First-principles data

I atom transfer from adsorbed SiI2 to the Si-terminated CoSi2(111) surface, leaving SiI* by harmonic transition-state theory on r2SCAN+rVV10//rev-vdW-DF2 (remark: the same calculation in rev-vdW-DF2 missed its lab check on barriers) => log10 of the forward rate constant in s⁻¹ (200 °C) 10.9, log10 of the forward rate constant in s⁻¹ (300 °C) 11.2, log10 of the forward rate constant in s⁻¹ (400 °C) 11.4, log10 of the backward rate constant in s⁻¹ (300 °C, per site at unit coverages) 5.3, log10 of the reaction probability per collision from the gas (300 °C) 0.0
wz-GaN with a cation-site La concentration of 16.7%, σ = 0, Ga40La8N48 SQS (one configuration), homogeneous P reversal, wurtzite → h-BN-like → inverted wurtzite by HSE06 on r2SCAN+rVV10 geometries (remark: not checked against measurements) => switching barrier 399.3 meV per formula unit